Simulation summary

When SiH3 on Ru(10-15) is calculated with rev-vdW-DF2 (remark: this method missed its lab check; some starts fell apart, so it may be short-lived), the formation energy with SiH4(g) and H2(g) as reference states is -2.43 eV.